Calculated properties

Within HISS, an O vacancy near the interface of SiO2 on the polar faces of 4H-SiC (3.1 Å into the amorphous SiO2 from interface 1, the Si face, (0001), of 4H-SiC against SiO2) (remark: one site in one model; a metastable level in HSE06; the same calculation in HSE06 missed its lab check) is found to have an Et − Ev (+2/+1), 4H-SiC of 1.47 eV and an Et − Ev (+1/0), 4H-SiC of 0.53 eV.